Calculations on cubic strontium fluoride (under biaxial strain of +1.5% in the (001) plane) with MACE-MPA-0 (machine-learned potential) yield a ΔE vs. the undeformed cell of 3.083 meV/atom and a half-trace of the in-plane stress tensor (compression negative) of 1.900 GPa.

Calculations on LiFeP (P4/nmm) (+3% uniaxial strain along [110]) with PET-OMAD-S (machine-learned potential) yield a ΔE vs. the undeformed cell of 5.546 meV/atom and an axial stress under uniaxial loading (tensile positive) of 4.561 GPa.

Calculations on natrite (sodium carbonate) (under biaxial strain of +1.5% in the (001) plane) with r2SCAN yield a ΔE vs. the undeformed cell of 1.954 meV/atom and a half-trace of the in-plane stress tensor (compression negative) of 1.815 GPa.

Calculations on BaCdSb2 (I4/mmm) (under biaxial strain of -4.5% in the (001) plane) with PBEsol yield a ΔE vs. the undeformed cell of 40.69 meV/atom and a half-trace of the in-plane stress tensor (compression negative) of -5.000 GPa.

Calculations on B2InN3 (Cmc21) (under biaxial strain of +0.75% in the (100) plane) with PBEsol yield a ΔE vs. the undeformed cell of 2.031 meV/atom and a half-trace of the in-plane stress tensor (compression negative) of 5.221 GPa.

With PET-OMat-S (machine-learned potential), we obtain for 2H-copper aluminum oxide (under biaxial strain of -1.2% in the (0001) plane) a ΔE vs. the undeformed cell of 3.116 meV/atom and a half-trace of the in-plane stress tensor (compression negative) of -4.224 GPa.

With PBEsol, we obtain for InGaO3 (Cm) (+1.2% biaxial strain in the (001) plane) a ΔE vs. the undeformed cell of 1.539 meV/atom and a half-trace of the in-plane stress tensor (compression negative) of 2.043 GPa.

With PET-OMat-S (machine-learned potential), we obtain for 3C-silicon carbide (+2% biaxial strain parallel to (111), zero out-of-plane strain) a ΔE vs. the undeformed cell of 14.21 meV/atom and a half-trace of the in-plane stress tensor (compression negative) of 10.35 GPa.